At the rev-vdW-DF2 level, Ru(acac)2(CO)2 adsorbed on Ru(10-15) (acac: acetylacetonate) (remark: some starts fell apart, so it may be short-lived) shows a longest Ru-C bond length in the adsorbate of 2.12 Å.